First-principles data

AlN (space group P63mc), cleavage through a sheet of Ge on Al sites in the (10-10) plane, wurtzite structure, 1.62 Ge per nm² or 1 per 4 primitive cells of the plane, neutral cell, cut between atomic planes 1.79 Å apart, with Al and N outermost on both sides, with Ge on the relaxed surface after cleaving by r²SCAN (remark: may depend on the slab's thickness; may be a surface state) -> E_vac − E_HOMO for the surface with Ge 5.14 eV